First-principles data

formula; symmetry; case; method; remark; result
SnZnRhIr(110) surface; #216; 11.0 Å film; TM; doubtful: it includes the strain energy of another functional's geometry; E_surf 1.6 J/m²
Pt2V3Nb3(10-10) surface; #155; 8.1 Å film; vdW-DF; -; electron work function 3.6 eV
ordered Ta0.5Nb0.5MoCo5Al; #44; -; DFT (PBEsol); -; "DOS within ~0.4 eV of EF 0.861 states/eV per atom; mixing energy relative to TaMoCo5Al and NbMoCo5Al in the Amm2 structure 0.087 meV atom⁻¹"
PbFe2Ba3O9; #164; neutral Pb-on-Fe antisite defect, 30-atom cell; DFT (PBEsol); -; "DOS within ~0.4 eV of EF 0.245 states/eV per atom; spin polarization ratio near the Fermi energy -43.22 %; total magnetic moment per cell 11.27 Bohr magnetons; maximum local spin moment 3.036 Bohr magnetons"